Calculations on a H–N defect pair (H_i–N_O) in alpha-quartz SiO2 [P3221, trigonal] (charge -1, spin 1/2, about C1 symmetry, nucleus: O with 2 Si at 1.60 to 1.69 Å, 2.87 Å from the atom with the most spin) with hybrid DFT (HSE06) (remark: this charge is never the stable one) yield an integrated p spin density inside the atomic PAW sphere of 0.056 electrons.